When a (010) slab of Cu5Mg3 (Amm2, orthorhombic) (12.0 Å thick) is calculated with PET-MAD-S 1.6 (machine-learned potential), the surface formation energy is 1.46 J/m^2.
When a (110) slab of Re2W5 (C2/m, monoclinic) (12.9 Å thick) is calculated with DFT-PBEsol, the surface formation energy is 3.69 J/m^2.
We ran DFT-PBE on the (100) surface of ZrTiO4 (I-4m2) (5.9 Å film) and found that its surface formation energy is 0.66 J/m^2.
We ran DFT-PBEsol on the (110) surface of Sc2CN (P4/mmm) (6.9 Å film) (remark: doubtful: it includes the strain energy of another functional's geometry) and found that its surface formation energy is 1.40 J/m^2.
We ran revTPSS on a (11-20) slab of wurtzite magnesium selenide (P63mc, hexagonal) (10.6 Å thick) (remark: doubtful: it includes the strain energy of another functional's geometry) and found that its surface formation energy is 0.45 J/m^2.
We ran PET-OMAD-S (machine-learned potential) on a (010) slab of BiGaZr2 (Amm2, orthorhombic) (5.9 Å thick) and found that its surface formation energy is 1.49 J/m^2.
We ran DFT-PBE on a (110) slab of FeMn (P4/mmm, tetragonal) (8.6 Å thick) (remark: doubtful: it includes the strain energy of another functional's geometry) and found that its surface formation energy is 3.43 J/m^2.
We ran DFT-PBEsol on the (100) surface of W3Ge2Si4 (C2/m) (11.9 Å film) and found that its surface formation energy is 2.70 J/m^2.
When the (010) surface of WMo4 (Fmmm) (6.6 Å film) is calculated with PET-OMAD-S (machine-learned potential), the surface formation energy is 3.17 J/m^2.
We ran rVV10 on a (010) slab of GeSc2SeTe3 (Imm2, orthorhombic) (8.6 Å thick) (remark: doubtful: it includes the strain energy of another functional's geometry) and found that its surface formation energy is 0.44 J/m^2.
We ran Stillinger-Weber (force field) on a (11-20) slab of ordered CdS0.8Se0.2 (R3m, rhombohedral) (8.3 Å thick) and found that its surface formation energy is 0.88 J/m^2.
We ran DFT-PBE on the (110) surface of MoFePtNi (P4mm) (3.8 Å film) and found that its surface formation energy is 2.18 J/m^2.
We ran revPBE on a (11-20) slab of SnGeSeTe (R3m, rhombohedral) (4.2 Å thick) (remark: doubtful: it includes the strain energy of another functional's geometry) and found that its surface formation energy is 0.15 J/m^2.
When a (110) slab of B1 cadmium monoxide (8.3 Å thick) is calculated with BLYP (remark: doubtful: it includes the strain energy of another functional's geometry), the surface formation energy is 0.91 J/m^2. In the lab, CdO (Fm-3m) shows a mean surface energy of 0.5 J/m² (rough surface enthalpy from heat of dissolution of powder, heat of solution calorimetry).
When the (010) surface of Ge2N2O (Cmc21) (11.6 Å film) is calculated with DFT-PBE (remark: doubtful: it includes the strain energy of another functional's geometry), the surface formation energy is 1.44 J/m^2.
When the (111) surface of Co (Fm-3m) (8.0 Å film) is calculated with SevenNet-l3i5 (machine-learned potential), the surface formation energy is 1.89 J/m^2. When Co (Fm-3m) is measured, the mean surface energy is 2.282 J/m² (high temperature, near melting point).
When a (110) slab of thortveitite (scandium pyrosilicate) (5.0 Å thick) is calculated with CHGNet 0.3.0+D3(BJ) (machine-learned potential), the surface formation energy is 0.99 J/m^2.
When a (111) slab of cubic dimagnesium germanide (3.7 Å thick) is calculated with DFT-r2SCAN, the surface formation energy is 0.70 J/m^2.
We ran DFT-PBEsol on a (100) slab of SnSi2CGe2 (Imm2, orthorhombic) (7.7 Å thick) (remark: doubtful: it includes the strain energy of another functional's geometry) and found that its surface formation energy is 1.18 J/m^2.
We ran DFT-PBEsol on a (11-20) slab of HfSiC2 (R3m, rhombohedral) (9.8 Å thick) and found that its surface formation energy is 1.55 J/m^2.
We ran DFT-PBEsol on a (010) slab of CoFe3 (Cmmm, orthorhombic) (7.9 Å thick) and found that its surface formation energy is 2.74 J/m^2.
When the (110) surface of Si2N2O (Cmc21) (18.9 Å film) is calculated with RPBE (remark: doubtful: it includes the strain energy of another functional's geometry), the surface formation energy is 1.77 J/m^2.
When a (001) slab of MgSrO2 (Pnma, orthorhombic) (5.4 Å thick) is calculated with PBE+D3(BJ) (remark: doubtful: it includes the strain energy of another functional's geometry), the surface formation energy is 1.42 J/m^2.
We ran DFT-r2SCAN on the (010) surface of BiSbSTe2 (Pm) (14.7 Å film) (remark: doubtful: it includes the strain energy of another functional's geometry) and found that its surface formation energy is 0.28 J/m^2.